DFT results

At the DFT (LDA) level, the (010) face of NiAuSn8 in C222, no. 21 (thickness t = 5.7 Å) shows a specific surface energy of 0.4 J/m2.

According to SCC-DFTB (tight binding), the (0001) face of Ag in R-3m, no. 166 (thickness t = 14.0 Å) has a DOS near E_F (about ±0.2 eV) of 0.357 states/eV per atom.

According to DFT-PBEsol, a bismuth-on-lead substitution in Li2PbHfSe4 in Pmm2, no. 25 (on 1 of 4 sublattice sites) has an a-axis length of 3.885 angstrom, a length of lattice vector b of 5.443 angstrom, a c of 8.575 angstrom, a mean dopant-site bond length (CN = 4) of 2.792 angstrom and a ΔV_atom/V_atom of -0.968 %.

At the DFT-r2SCAN level, Ni2Ga3 in P-3m1, no. 164 (remark: doubtful: it includes the strain energy of another functional's geometry) shows a ΔE_f of -0.4 eV per atom.